Simulation summary

Compound & Symmetry & Functional & Near-Fermi-level density of states (DOS, window half-width ≈ 0.4 eV) [states/eV per atom] \\
\hline
β1-Cu3Al & Fm-3m & WC & 0.263 \\